rhombohedral AcNb6Cl18 in R-3 by r²SCAN+rVV10 → formation energy -1.8 eV/atom
orthorhombic La2BiCuS5 in Pnma by r2SCAN → formation energy -1.6 eV/atom
AgAu2Sn8 in C2/m by r2SCAN → formation energy 0.1 eV/atom
tetragonal Cs2AgCl5 in I4mm by r²SCAN+rVV10 → formation energy -1.4 eV/atom
triclinic KPtH2Cl8 in P-1 by r²SCAN+rVV10 → formation energy -0.9 eV/atom
monoclinic ordered Na0.5Li0.5PrTe2 in P2/m by r²SCAN+rVV10 → formation energy -1.5 eV/atom
monoclinic Na3U2PuN6 in C2/m by r2SCAN → formation energy -1.2 eV/atom
orthorhombic NaBaGaSe3 in Pnma by r²SCAN+rVV10 → formation energy -1.5 eV/atom
trigonal Zr2Rh3Cd in P-3m1 by r2SCAN → formation energy -0.8 eV/atom
monoclinic IrPt2Zn6 in C2/m by r2SCAN → formation energy -0.4 eV/atom
monoclinic technetium pentoxide in C2/c by r2SCAN → formation energy -1.5 eV/atom
monoclinic LiC2O2 in C2/m by r2SCAN → formation energy -1.1 eV/atom
rhombohedral cesium bromate in R3m by r2SCAN → formation energy -0.7 eV/atom; vs observed: formation enthalpy -374.5 kJ/mol (single crystal, 298 K)
monoclinic CuTi2O2(PO4)2 in P2_1/c by r2SCAN → formation energy -2.6 eV/atom
PtO2 in R-3m by r²SCAN+rVV10 → formation energy -0.6 eV/atom; vs observed: PtO2 (phase not stated): formation enthalpy -133.3 kJ/mol, or -0.4605 eV/atom
tetragonal NbWPt14 in P4/mmm by r2SCAN → formation energy -0.3 eV/atom
orthorhombic La4SiSbN in Cmcm by r²SCAN+rVV10 → formation energy -1.1 eV/atom
orthorhombic Tl2AgGeBr5 in Cmc2_1 by r²SCAN+rVV10 → formation energy -0.7 eV/atom
La3CuZn2 in Cmmm by r2SCAN → formation energy -0.3 eV/atom
hexagonal Mo2GaC in P-6m2 by r2SCAN → formation energy -0.1 eV/atom
trigonal SrLa2Te3 in P-3m1 by r²SCAN+rVV10 → formation energy -1.9 eV/atom
monoclinic SrCrN2 in P2_1/c by r2SCAN → formation energy -1.0 eV/atom
Sr5Al10Si14O48 in P1 by r2SCAN → formation energy -3.2 eV/atom
monoclinic Mg2ScNb3N6 in C2/m by r2SCAN → formation energy -1.4 eV/atom